| crystal | space group | functional | remark | density of states within about 0.4 eV of the Fermi energy [states/eV per atom] |
|---|---|---|---|---|
| NbMo3Se6Te2 | P3m1, #156 | HSE06+D3(BJ) | doubtful: the average over energy may be far from the value at the Fermi level itself, and can even change the other way | 0.198 |